Relaxed structures from a DFT study of Sc on Hf's site next to Si on Hf's site in HfZrO4 (Pc); polar orthorhombic phase, Hf and Zr in alternate (001) planes

They can include metastable forms, forms that only their symmetry keeps from distorting, and reference structures, such as a clean host or a free molecule. Many lattices were held, and may come from another functional. Learned potentials proposed many of the starting structures, and made any amorphous part.

A supercell with the defect (14 Hf, 64 O, 1 Sc, 1 Si and 16 Zr atoms, charge -1), relaxed in r2SCAN:
96
Lattice="10.5309 0 -0.0159 -0.0154 5.0511 10.1562 5.2654 -10.1022 -0.008" pbc="T T T"
Hf 5.423 -8.928 0.001
Hf 13.363 -6.251 0.009
Hf 10.709 -3.877 -0.007
Hf 2.801 -1.164 0.005
Hf 8.061 -1.204 -0.009
O 6.706 -5.251 1.249
O 11.961 -5.233 1.244
O 6.694 -0.214 1.232
O 4.075 -4.881 1.275
O 9.334 -4.9 1.25
O 1.401 -0.204 1.268
O 4.047 0.188 1.254
O 9.322 0.208 1.363
O 11.247 -7.913 1.729
O 8.607 -2.234 1.737
O 5.958 -7.909 1.753
O 8.611 -7.261 1.753
O 13.836 -7.241 1.809
O 5.961 -2.899 1.809
O 11.208 -2.899 1.813
O 3.292 -2.182 1.804
Zr 10.376 -6.271 2.521
Zr 7.751 -3.894 2.49
Zr 13.017 -3.89 2.516
Zr 5.067 -1.192 2.528
Zr 10.358 -1.205 2.536
Zr 5.087 -6.267 2.57
Zr 7.68 1.107 2.636
Zr 2.415 1.186 2.567
O 6.161 0.057 3.644
O 11.783 -5.297 3.802
O 6.478 -5.14 3.826
O 3.856 -4.865 3.841
O 9.115 -4.88 3.806
O 11.594 -0.168 3.827
O 3.672 0.139 3.832
O 8.682 -0.326 3.946
O 7.155 -7.825 4.292
O 15.024 -7.315 4.281
O 9.799 -7.245 4.326
O 12.429 -2.88 4.322
O 7.243 -2.683 4.331
O 9.827 -2.351 4.326
O 4.536 -2.186 4.369
O 7.172 2.18 4.4
Si 8.414 -1.681 4.913
Hf 13.377 -6.268 5.071
Hf 8.072 -6.225 5.071
Hf 10.777 -3.994 5.086
Hf 5.434 -3.832 5.103
Hf 2.732 -1.186 5.089
Hf 5.39 1.165 5.113
Sc 10.743 1.235 5.19
O 6.743 -5.188 6.34
O 11.996 -5.241 6.341
O 9.359 -4.863 6.348
O 14.629 -4.853 6.332
O 6.605 -0.176 6.305
O 4.006 0.198 6.348
O 11.983 -0.176 6.365
O 9.398 0.286 6.419
O 8.577 -2.117 6.531
O 11.239 -2.856 6.828
O 5.973 -2.885 6.903
O 3.346 -2.183 6.869
O 0.778 2.247 6.947
O 5.98 2.198 6.894
O 3.357 2.875 6.868
O 8.613 2.893 6.894
Zr 7.748 1.105 7.508
Zr 10.382 -6.253 7.632
Zr 15.643 -6.23 7.62
Zr 7.759 -3.829 7.604
Zr 13.008 -3.841 7.617
Zr 5.133 -1.146 7.566
Zr 10.386 -1.111 7.559
Zr 2.488 1.192 7.644
O 6.494 -5.215 8.886
O 11.735 -5.22 8.881
O 9.095 -4.881 8.882
O 14.366 -4.856 8.924
O 6.507 -0.202 8.88
O 11.74 -0.18 8.889
O 3.874 0.182 8.91
O 9.11 0.173 8.905
O 9.723 -2.262 9.269
O 7.147 -2.852 9.392
O 12.404 -2.836 9.397
O 4.525 -2.206 9.43
O 7.163 2.19 9.418
O 9.825 2.877 9.444
O 1.912 2.184 9.481
O 4.53 2.853 9.452
Hf 10.684 -3.88 10.132
Hf 8.064 -1.187 10.135
Hf 5.451 1.162 10.145

A supercell with the defect (14 Hf, 64 O, 1 Sc, 1 Si and 16 Zr atoms, charge -1), relaxed in HSE06:
96
Lattice="10.5309 0 -0.0159 -0.0154 5.0511 10.1562 5.2654 -10.1022 -0.008" pbc="T T T"
Hf 5.42 -8.921 0.007
Hf 13.365 -6.257 0.02
Hf 8.077 -6.244 -0.013
Hf 5.464 -3.883 0.001
Hf 10.709 -3.871 0.003
Hf 2.8 -1.167 0.012
Hf 8.057 -1.21 0
O 11.973 -5.223 1.248
O 6.701 -0.205 1.234
O 6.719 -5.239 1.254
O 4.086 -4.895 1.283
O 9.345 -4.911 1.259
O 1.41 -0.192 1.271
O 4.056 0.173 1.253
O 9.328 0.198 1.368
O 5.966 -7.895 1.743
O 11.254 -7.902 1.719
O 8.621 -7.278 1.741
O 8.616 -2.249 1.726
O 13.845 -7.257 1.8
O 5.971 -2.885 1.8
O 11.222 -2.883 1.8
O 3.306 -2.202 1.788
Zr 10.371 -6.275 2.531
Zr 7.749 -3.897 2.497
Zr 13.015 -3.89 2.524
Zr 5.06 -1.194 2.536
Zr 10.358 -1.205 2.535
Zr 5.082 -6.272 2.583
Zr 7.669 1.106 2.634
Zr 2.408 1.188 2.576
O 6.142 0.075 3.639
O 11.765 -5.286 3.803
O 6.459 -5.131 3.823
O 3.838 -4.88 3.842
O 9.098 -4.899 3.806
O 11.567 -0.15 3.821
O 3.646 0.112 3.821
O 8.669 -0.345 3.939
O 7.151 -7.814 4.279
O 9.791 -7.26 4.313
O 15.021 -7.316 4.277
O 12.427 -2.87 4.308
O 7.245 -2.691 4.317
O 9.827 -2.369 4.297
O 12.437 -7.914 4.373
O 4.536 -2.199 4.357
Si 8.422 -1.702 4.894
Hf 13.377 -6.276 5.082
Hf 8.075 -6.231 5.082
Hf 10.782 -3.988 5.099
Hf 5.431 -3.833 5.114
Hf 2.732 -1.193 5.1
Hf 5.399 1.173 5.129
Sc 10.748 1.247 5.205
O 6.76 -5.172 6.342
O 12.014 -5.219 6.345
O 14.643 -4.862 6.34
O 6.598 -0.152 6.332
O 4.012 0.193 6.35
O 9.375 -4.871 6.354
O 11.99 -0.163 6.368
O 9.405 0.29 6.436
O 8.588 -2.126 6.509
O 11.254 -2.834 6.814
O 5.984 -2.869 6.894
O 3.359 -2.192 6.86
O 6.002 2.229 6.877
O 0.796 2.269 6.94
O 3.374 2.861 6.858
O 8.626 2.883 6.886
Zr 7.748 1.107 7.522
Zr 10.38 -6.254 7.643
Zr 15.64 -6.232 7.632
Zr 7.753 -3.823 7.608
Zr 13.006 -3.832 7.628
Zr 5.131 -1.142 7.574
Zr 10.384 -1.102 7.564
Zr 2.486 1.196 7.652
O 6.479 -5.2 8.885
O 11.718 -5.203 8.88
O 9.077 -4.891 8.88
O 14.351 -4.866 8.927
O 6.492 -0.19 8.89
O 11.725 -0.163 8.887
O 3.861 0.173 8.912
O 9.095 0.161 8.911
O 9.714 -2.272 9.249
O 7.138 -2.841 9.377
O 12.395 -2.824 9.385
O 4.516 -2.214 9.417
O 7.153 2.201 9.405
O 4.523 2.843 9.435
O 9.816 2.868 9.432
O 1.905 2.195 9.467
Hf 10.677 -3.872 10.137

A supercell with the defect (14 Hf, 64 O, 1 Sc, 1 Si and 16 Zr atoms, charge -1), relaxed in PBEsol:
96
Lattice="10.5309 0 -0.0159 -0.0154 5.0511 10.1562 5.2654 -10.1022 -0.008" pbc="T T T"
Hf 5.427 -8.933 0.003
Hf 13.369 -6.253 0.008
Hf 10.714 -3.875 -0.007
Hf 2.803 -1.164 0.008
Hf 8.066 -1.21 -0.011
O 6.692 -0.216 1.231
O 6.708 -5.248 1.252
O 11.962 -5.231 1.251
O 4.077 -4.879 1.281
O 9.332 -4.897 1.251
O 1.4 -0.204 1.28
O 4.045 0.191 1.26
O 9.322 0.206 1.362
O 11.248 -7.909 1.725
O 8.61 -2.234 1.741
O 5.959 -7.908 1.756
O 8.611 -7.256 1.76
O 13.844 -7.24 1.811
O 5.967 -2.894 1.807
O 11.205 -2.895 1.822
O 3.293 -2.182 1.806
Zr 10.378 -6.265 2.516
Zr 7.75 -3.886 2.497
Zr 13.014 -3.89 2.517
Zr 5.064 -1.19 2.523
Zr 5.087 -6.262 2.57
Zr 10.348 -1.2 2.552
Zr 7.676 1.105 2.621
Zr 2.413 1.187 2.565
O 6.16 0.058 3.636
O 11.783 -5.294 3.803
O 6.484 -5.135 3.829
O 3.858 -4.861 3.842
O 9.123 -4.864 3.808
O 11.601 -0.161 3.835
O 3.676 0.148 3.838
O 8.675 -0.309 3.909
O 7.16 -7.827 4.295
O 15.039 -7.302 4.287
O 9.805 -7.236 4.322
O 12.428 -2.881 4.322
O 7.246 -2.678 4.353
O 9.83 -2.309 4.371
O 4.536 -2.183 4.363
O 7.175 2.178 4.392
Si 8.395 -1.627 4.966
Hf 13.38 -6.269 5.065
Hf 8.078 -6.22 5.067
Hf 10.771 -3.986 5.085
Hf 5.438 -3.828 5.103
Hf 2.735 -1.185 5.088
Hf 5.389 1.167 5.104
Sc 10.753 1.24 5.193
O 6.737 -5.203 6.35
O 11.991 -5.249 6.345
O 14.624 -4.857 6.337
O 6.634 -0.204 6.275
O 9.358 -4.872 6.355
O 11.989 -0.178 6.376
O 4.018 0.191 6.355
O 9.384 0.231 6.377
O 8.574 -2.144 6.586
O 11.244 -2.864 6.84
O 5.971 -2.894 6.91
O 3.35 -2.188 6.867
O 5.986 2.178 6.897
O 3.361 2.865 6.863
O 8.623 2.873 6.885
O 0.772 2.229 6.96
Zr 7.751 1.092 7.496
Zr 10.383 -6.26 7.627
Zr 15.641 -6.231 7.617
Zr 13.008 -3.85 7.613
Zr 7.754 -3.844 7.607
Zr 5.133 -1.154 7.563
Zr 10.393 -1.121 7.562
Zr 2.49 1.186 7.647
O 6.495 -5.226 8.894
O 11.74 -5.229 8.879
O 9.102 -4.883 8.884
O 14.369 -4.862 8.921
O 6.513 -0.207 8.869
O 11.746 -0.186 8.896
O 3.879 0.178 8.912
O 9.118 0.177 8.89
O 9.739 -2.251 9.285
O 7.156 -2.863 9.398
O 12.415 -2.847 9.396
O 4.533 -2.205 9.423
O 7.171 2.18 9.409
O 4.534 2.853 9.448
O 9.829 2.878 9.44
O 1.92 2.176 9.483
Hf 10.69 -3.884 10.128
Hf 8.071 -1.187 10.132
Hf 5.459 1.16 10.141

A supercell with the defect (14 Hf, 64 O, 1 Sc, 1 Si and 16 Zr atoms, charge -1), relaxed in RPBE:
96
Lattice="10.5309 0 -0.0159 -0.0154 5.0511 10.1562 5.2654 -10.1022 -0.008" pbc="T T T"
Hf 5.448 -8.962 0.019
Hf 13.366 -6.259 0.008
Hf 10.721 -3.875 -0.006
Hf 2.81 -1.168 0.019
O 6.709 -5.25 1.235
O 9.322 -4.877 1.236
O 6.694 -0.229 1.212
O 11.96 -5.234 1.251
O 4.072 -4.858 1.265
O 1.402 -0.213 1.291
O 4.046 0.207 1.259
O 9.326 0.206 1.354
O 11.244 -7.903 1.73
O 5.949 -7.914 1.786
O 8.595 -7.224 1.801
O 13.849 -7.215 1.83
O 5.959 -2.906 1.827
O 3.278 -2.162 1.839
O 8.595 -2.217 1.765
O 11.166 -2.904 1.881
Zr 10.39 -6.251 2.502
Zr 13.003 -3.882 2.52
Zr 7.753 -3.848 2.528
Zr 5.075 -1.192 2.514
Zr 5.099 -6.239 2.557
Zr 10.299 -1.2 2.645
Zr 7.701 1.113 2.597
Zr 2.42 1.19 2.557
O 6.174 0.057 3.601
O 11.779 -5.272 3.797
O 6.51 -5.127 3.828
O 3.875 -4.83 3.824
O 9.138 -4.824 3.808
O 3.701 0.187 3.845
O 1.102 -0.159 3.858
O 8.682 -0.223 3.87
O 7.17 -7.841 4.326
O 15.066 -7.278 4.297
O 9.829 -7.222 4.337
O 12.419 -2.872 4.355
O 4.54 -2.163 4.376
O 7.185 2.184 4.396
O 7.264 -2.606 4.47
O 9.778 -2.177 4.555
Hf 13.382 -6.244 5.036
Hf 8.085 -6.216 5.058
Hf 10.72 -3.924 5.079
Hf 5.483 -3.793 5.096
Hf 2.755 -1.175 5.082
Hf 5.402 1.168 5.057
Si 8.27 -1.341 5.222
Sc 10.754 1.237 5.163
O 6.87 -0.344 6.072
O 9.341 0.057 6.24
O 11.966 -5.299 6.328
O 14.617 -4.863 6.321
O 6.725 -5.252 6.353
O 9.35 -4.894 6.353
O 12.002 -0.202 6.385
O 4.096 0.146 6.354
O 8.56 -2.176 6.793
O 11.231 -2.932 6.911
O 3.33 -2.2 6.896
O 5.983 2.05 6.93
O 3.361 2.84 6.874
O 8.631 2.839 6.872
O 5.952 -2.948 6.963
O 0.729 2.156 6.996
Zr 7.797 1.074 7.464
Zr 10.404 -6.298 7.609
Zr 15.66 -6.239 7.6
Zr 7.778 -3.885 7.622
Zr 13.024 -3.903 7.596
Zr 5.125 -1.226 7.593
Zr 10.421 -1.185 7.573
Zr 2.505 1.161 7.653
O 6.544 -0.239 8.799
O 9.16 0.193 8.837
O 6.516 -5.271 8.901
O 11.775 -5.28 8.859
O 9.148 -4.896 8.877
O 14.402 -4.869 8.905
O 11.771 -0.222 8.904
O 3.898 0.167 8.903
O 12.465 -2.894 9.416
O 4.567 -2.199 9.441
O 9.798 -2.219 9.372
O 7.21 2.142 9.413
O 9.853 2.881 9.45
O 7.198 -2.906 9.456
O 1.953 2.145 9.511
O 4.563 2.85 9.465
Hf 10.72 -3.903 10.124
Hf 8.089 -1.189 10.123
Hf 5.479 1.142 10.121
Hf 8.068 3.831 10.136
